{"compound": "AlIn₂N₃", "space_group": "#36", "system": "In-site Mg", "method": "r²SCAN with HSE06 band edges", "remark": "further charges may be stable", "unpaired electrons (charge 0)": 1, "unpaired electrons (charge -1)": 0.00}
{"compound": "half-Heusler RuSbV", "space_group": "#216", "system": "Sb-site Se", "method": "r²SCAN with HSE06 band edges", "remark": "further charges may be stable", "unpaired electrons (charge +1)": 0.00, "unpaired electrons (charge 0)": 1}
{"compound": "Al₇InN₈", "space_group": "#8", "system": "N self-interstitial", "method": "r²SCAN with HSE06 band edges", "unpaired electrons (charge +2)": 1, "unpaired electrons (charge 0)": 1, "unpaired electrons (charge -1)": 0.00}
{"compound": "HMgN", "space_group": "#175", "system": "Mg self-interstitial", "method": "r²SCAN with HSE06 band edges", "unpaired electrons (charge +2)": 0.00, "unpaired electrons (charge +1)": 1, "unpaired electrons (charge 0)": 0.00}
{"compound": "CaFe2O4-type CaCo₂O₄", "system": "Ca on the Co site, on the 4c site with fractional coordinates (0.06, 0.25, 0.39)", "method": "r²SCAN with HSE06 band edges", "remark": "further charges may be stable", "unpaired electrons (charge 0)": 1, "unpaired electrons (charge -1)": 0.00}
{"compound": "BO₃SbSr₃", "space_group": "#194", "system": "vacancy on the Sb sublattice", "method": "r²SCAN with HSE06 band edges", "unpaired electrons (charge +2)": 1, "unpaired electrons (charge +1)": 0.00, "unpaired electrons (charge 0)": 1, "unpaired electrons (charge -1)": 2}
{"compound": "Ag₂S₂SeSn", "space_group": "#36", "system": "Sn-site Sb", "method": "r²SCAN+rVV10 with HSE06 band edges", "unpaired electrons (charge +1)": 0.00, "unpaired electrons (charge 0)": 1, "unpaired electrons (charge -1)": 0.00}
{"compound": "cubic AgIn₅S₈", "system": "S self-interstitial", "method": "r²SCAN with HSE06 band edges", "unpaired electrons (charge +3)": 1, "unpaired electrons (charge +2)": 0.00, "unpaired electrons (charge +1)": 1, "unpaired electrons (charge 0)": 0.00}
{"compound": "monoclinic BLi₃N₂", "system": "N-site Si, 4e (0.49, 0.2, 0.13)", "method": "r²SCAN with HSE06 band edges", "remark": "further charges may be stable", "unpaired electrons (charge +3)": 0.00, "unpaired electrons (charge +1)": 0.00, "unpaired electrons (charge 0)": 1, "unpaired electrons (charge -1)": 0.00}
{"compound": "Ac₂BiRb₃S₆", "space_group": "#12", "system": "vacancy on the S sublattice, crystallographic position 8j, x/a = 0.23, y/b = 0.34, z/c = 0.71", "method": "r²SCAN+rVV10 with HSE06 band edges", "unpaired electrons (charge +2)": 0.00, "unpaired electrons (charge +1)": 1, "unpaired electrons (charge 0)": 0.00, "unpaired electrons (charge -2)": 0.00}
{"compound": "Cd₄Te₅Zn", "space_group": "#160", "system": "Zn-site Mn", "method": "r²SCAN+rVV10 with HSE06 band edges", "remark": "Its formation energy is below zero at every Fermi level, so either the crystal takes up this defect in bulk, or a competing phase that would limit it isn't listed", "unpaired electrons (charge 0)": 5}
{"compound": "Ba4Nb2TeO12", "space_group": "R3m", "system": "Ba vacancy, site 3a at 0 0 0.15", "method": "r²SCAN with HSE06 band edges", "unpaired electrons (charge +2)": 2, "unpaired electrons (charge +1)": 1, "unpaired electrons (charge 0)": 0.00, "unpaired electrons (charge -1)": 1, "unpaired electrons (charge -2)": 0.00}
{"compound": "CuAu-ordered AlAs₂Ga", "space_group": "#115", "system": "As self-interstitial", "method": "r²SCAN with HSE06 band edges", "unpaired electrons (charge +3)": 0.00, "unpaired electrons (charge +1)": 0.00, "unpaired electrons (charge 0)": 1, "unpaired electrons (charge -1)": 0.00}
{"compound": "CdHgTe₂", "space_group": "#31", "system": "Te on the Hg site", "method": "r²SCAN+rVV10 with HSE06 band edges", "unpaired electrons (charge +2)": 0.00, "unpaired electrons (charge +1)": 1, "unpaired electrons (charge 0)": 0.00}
{"compound": "La2O2(SO4)", "space_group": "C2/c", "system": "Ca on La's site", "method": "r²SCAN with HSE06 band edges", "remark": "further charges may be stable", "unpaired electrons (charge +2)": 1, "unpaired electrons (charge +1)": 0.00, "unpaired electrons (charge -1)": 0.00}
{"compound": "AsMgPSi", "space_group": "#24", "system": "vacancy on the Mg sublattice", "method": "r²SCAN with HSE06 band edges", "remark": "further charges may be stable", "unpaired electrons (charge +2)": 0.00, "unpaired electrons (charge +1)": 1, "unpaired electrons (charge 0)": 0.00, "unpaired electrons (charge -1)": 1, "unpaired electrons (charge -2)": 0.00}